First-principles data

With optB88-vdW//r2SCAN+rVV10, we obtain for tris(tert-butoxy)(hydroxy)silane adsorbed on model SiOCH: methylated a-SiO₂, 2.8 Si-CH₃ nm⁻², 1.4 OH nm⁻² (1.45 nm² cell) (remark: not checked against measurements; one patch of a glass that a learned potential made; the slab may have a lower form) a non-dissociative adsorption energy (negative if bound) of -1.37 eV.